According to transition-state theory on optB88-vdW//r2SCAN+rVV10, the reaction Ru(CO)3(tmm·H)* + H2 → RuH(CO)3(tmm·H)* + H* (with that H on an atom that held the fragment) on TiN(111), with a full layer of O in the places of the next N, and H on one O in three, carrying the product of O-H* + Ru(tmm)(CO)3 → O-Ru(CO)3(tmm·H)* (0.93 nm² cell, gas at 10 Pa) (remark: not checked against measurements; a by-product's leaving isn't counted; a product has no bond to the surface, and might desorb; from a constrained structure, not a true saddle; other bonds change too; the precursor's own reaction is doubtful; the product can fall back, so it assumes a further step that takes 1 s; the reference surface relaxed to a lower form; with estimated vibrations) has a log10 of the site-normalised net rate (s⁻¹) at 150 °C, parallel reactions not considered of -8.4, a log10 of the site-normalised net rate (s⁻¹) at 250 °C, parallel reactions not considered of -8.8, a log10 of the site-normalised net rate (s⁻¹) at 350 °C, parallel reactions not considered of -9.0 and a log10 of the site-normalised net rate (s⁻¹) at 450 °C, parallel reactions not considered of -9.2.
At the transition-state theory on rev-vdW-DF2//r2SCAN+rVV10 level, the reaction O-H* + HfCl4 → O-HfCl3* + HCl at a full inhibitor layer of aniline (bound by aniline + NH2* → C6H6N* + NH3; 3.8 per nm²) on aminated m-HfO$_{2}$(001) (3.8 μ-NH$_{2}$ and 3.8 μ-OH per nm²) (in-plane cell area 1.06 nm², pressure of the gas 10 Pa) (remark: not checked against measurements; from a constrained structure, not a true saddle; the slab has a lower form; the true top may be higher; with estimated vibrations) shows a log10 of the site-normalised net rate (s⁻¹) at 150 °C, parallel reactions not considered of -20.5, a log10 of the site-normalised net rate (s⁻¹) at 250 °C, parallel reactions not considered of -16.8 and a log10 of the site-normalised net rate (s⁻¹) at 350 °C, parallel reactions not considered of -14.2.
At the transition-state theory on HSE06-D3(BJ)//r2SCAN+rVV10 level, the reaction Mo(CO)2(NO)* + H2 → MoH(CO)2(NO)* + H* (with that H on an atom that held the fragment) on β-Si3N4(0001) with 6.0 OH and 6.0 NH per nm², carrying the product of O-H* + Mo(MeCp)(CO)2(NO) → O-Mo(CO)2(NO)* + MeCpH (in-plane cell area 1.50 nm², pressure of the gas 10 Pa) (remark: not checked against measurements; the precursor's own reaction is doubtful; the product can fall back, so it assumes a further step that takes 1 s; the slab has a lower form; with estimated vibrations) shows a log10 of the site-normalised net rate (s⁻¹) at 150 °C, parallel reactions not considered of -18.7, a log10 of the site-normalised net rate (s⁻¹) at 250 °C, parallel reactions not considered of -17.1, a log10 of the site-normalised net rate (s⁻¹) at 350 °C, parallel reactions not considered of -16.0 and a log10 of the site-normalised net rate (s⁻¹) at 450 °C, parallel reactions not considered of -15.2.
At the transition-state theory on rev-vdW-DF2//r2SCAN+rVV10 level, the reaction CoCp2 → Co(C5H5)* + C5H5* (CoCp2 = bis(cyclopentadienyl)cobalt) at a full inhibitor layer of acetic acid (bound by AcOH → C2H3O2* + ½ H2; 6.8 per nm²) on clean Co(0001) surface (in-plane cell area 1.47 nm², pressure of the gas 10 Pa) (remark: not checked against measurements; a structure isn't fully relaxed; a surface atom is drawn up, over an unknown barrier; from a constrained structure, not a true saddle; its electronic state is in doubt; the final products' energy is unknown; with estimated vibrations) shows a log10 of the site-normalised net rate (s⁻¹) at 150 °C, parallel reactions not considered of -51.8, a log10 of the site-normalised net rate (s⁻¹) at 250 °C, parallel reactions not considered of -42.2 and a log10 of the site-normalised net rate (s⁻¹) at 350 °C, parallel reactions not considered of -35.6.
According to transition-state theory on r2SCAN+rVV10, the reaction Ru(EtCp)2 → C14H17Ru* + H* (by C-H scission, on the surface's metal atoms; Ru(EtCp)2 = bis(ethylcyclopentadienyl)ruthenium) at a full inhibitor layer of (dimethylamino)trimethylsilane (bound by SiMe3(NMe2) → SiC3H9* + C2H6N*; 1.2 per nm²), less one molecule per cell, on W(110), with half a layer of O in threefold hollows (2×1) (1.70 nm² cell, gas at 10 Pa) (remark: not checked against measurements; assumes that the H is carried off; with estimated vibrations) has a log10 of the site-normalised net rate (s⁻¹) at 150 °C, parallel reactions not considered of 4.1, a log10 of the site-normalised net rate (s⁻¹) at 250 °C, parallel reactions not considered of 3.5 and a log10 of the site-normalised net rate (s⁻¹) at 350 °C, parallel reactions not considered of 2.9.
At the transition-state theory on ωB97M-V//r2SCAN+rVV10 level, the reaction Cl* + Hf(NEtMe)4 → NEtMe* + HfCl(NEtMe)3 (Hf(NEtMe)4 = tetrakis(ethylmethylamido)hafnium) on α-cristobalite SiO2(101) with 4.9 Cl per nm² (1.63 nm² cell, gas at 10 Pa) (remark: r2SCAN+rVV10 missed its lab check on sticking probabilities; a lower path may exist) shows a log10 of the site-normalised net rate (s⁻¹) at 150 °C, parallel reactions not considered of -6.4, a log10 of the site-normalised net rate (s⁻¹) at 250 °C, parallel reactions not considered of -6.1, a log10 of the site-normalised net rate (s⁻¹) at 350 °C, parallel reactions not considered of -5.8 and a log10 of the site-normalised net rate (s⁻¹) at 450 °C, parallel reactions not considered of -5.6.
According to transition-state theory on rev-vdW-DF2//r2SCAN+rVV10, the reaction Hf(MeCp)2Me(OMe) → Hf(MeCp)2Me* + OMe* (Hf(MeCp)2Me(OMe) = methoxo(methyl)bis(methylcyclopentadienyl)hafnium) on Ru(0001) with O adatoms occupying 25% of the hcp hollow sites in a (2×2) array (in-plane cell area 1.01 nm², pressure of the gas 10 Pa) (remark: this method missed its lab check on sticking probabilities; a lower path may exist; crowded by its periodic images; the product can fall back, so it assumes a further step that takes 1 s; with estimated vibrations) has a log10 of the site-normalised net rate (s⁻¹) at 150 °C, parallel reactions not considered of 2.2, a log10 of the site-normalised net rate (s⁻¹) at 250 °C, parallel reactions not considered of -1.2, a log10 of the site-normalised net rate (s⁻¹) at 350 °C, parallel reactions not considered of -3.5 and a log10 of the site-normalised net rate (s⁻¹) at 450 °C, parallel reactions not considered of -5.2.
At the transition-state theory on r2SCAN+rVV10 level, the reaction O-[C4H12NSi]* + Mo(NtBu)2(NMe2)2 → O-Mo(NtBu)2(NMe2)* + [C4H12NSi]NMe2 (Mo(NtBu)2(NMe2)2 = bis(tert-butylimido)bis(dimethylamido)molybdenum) at a full inhibitor layer of bis(dimethylamino)dimethylsilane (bound by SiMe2(NMe2)2 + H* → SiC4H12N* + C2H7N; 1.8 per nm²), less one molecule per cell, on amorphous Al2O3 with 7.2 OH per nm² (1.11 nm² cell, gas at 10 Pa) (remark: not checked against measurements; an unconfirmed saddle; crowded by its periodic images; one patch of a glass that a learned potential made; other bonds change too; the slab has a lower form; with estimated vibrations) shows a log10 of the site-normalised net rate (s⁻¹) at 150 °C, parallel reactions not considered of -11.5, a log10 of the site-normalised net rate (s⁻¹) at 250 °C, parallel reactions not considered of -10.6 and a log10 of the site-normalised net rate (s⁻¹) at 350 °C, parallel reactions not considered of -9.9.
At the transition-state theory on r2SCAN+rVV10 level, the reaction Hf(MeCp)2Me(OMe) → Hf(MeCp)2(OMe)* + Me* (Hf(MeCp)2Me(OMe) = methoxo(methyl)bis(methylcyclopentadienyl)hafnium) on clean Pt(111) surface (in-plane cell area 1.07 nm², pressure of the gas 10 Pa) (remark: this method missed its lab check on sticking probabilities; a higher saddle may lie on the way; an approximate top, which may be no true saddle; its electronic state is in doubt; the saddle may be that of another motion; with estimated vibrations) shows a log10 of the site-normalised net rate (s⁻¹) at 150 °C, parallel reactions not considered of 4.1, a log10 of the site-normalised net rate (s⁻¹) at 250 °C, parallel reactions not considered of 4.1, a log10 of the site-normalised net rate (s⁻¹) at 350 °C, parallel reactions not considered of 4.0 and a log10 of the site-normalised net rate (s⁻¹) at 450 °C, parallel reactions not considered of 4.0.
At the transition-state theory on rev-vdW-DF2//r2SCAN+rVV10 level, the reaction Si(NCO)4 → Si(NCO)3* + NCO* on clean Cu(111) surface (in-plane cell area 0.88 nm², pressure of the gas 10 Pa) (remark: this method missed its lab check on sticking probabilities; a higher saddle may lie on the way; an unconfirmed saddle; the product can fall back, so it assumes a further step that takes 1 s) shows a log10 of the site-normalised net rate (s⁻¹) at 150 °C, parallel reactions not considered of -9.7, a log10 of the site-normalised net rate (s⁻¹) at 250 °C, parallel reactions not considered of -10.3, a log10 of the site-normalised net rate (s⁻¹) at 350 °C, parallel reactions not considered of -11.0 and a log10 of the site-normalised net rate (s⁻¹) at 450 °C, parallel reactions not considered of -11.4.
According to transition-state theory on r2SCAN+rVV10, the reaction C6H17N2Si* → CH2* + C5H15N2Si* at a full inhibitor layer of bis(dimethylamino)dimethylsilane (bound by SiMe2(NMe2)2 → SiC6H17N2* + ½ H2; 2.0 per nm²) on clean Mo(110) surface (1.54 nm² periodic slab model) (remark: this method missed its lab check on layers' densities and losses; faster ways of decomposing weren't searched; the product can fall back, so it assumes a further step that takes 1 s; the products may lie far above their lowest places; with estimated vibrations) has a log10 of the site-normalised net rate (s⁻¹) at 150 °C, parallel reactions not considered of 4.5, a log10 of the site-normalised net rate (s⁻¹) at 250 °C, parallel reactions not considered of 3.5, a log10 of the site-normalised net rate (s⁻¹) at 350 °C, parallel reactions not considered of 2.9 and a log10 of the site-normalised net rate (s⁻¹) at 450 °C, parallel reactions not considered of 2.4.